DFT results

According to r²SCAN+rVV10, a (111) superlattice of perovskite SrTiO3 and BaZrO3 (2 and 2 cation planes in turn, stress-free) (remark: not checked against measurements) has an energy with respect to 0.5 SrTiO3 + 0.5 BaZrO3 in their perovskite phases of 166.4 meV per formula unit.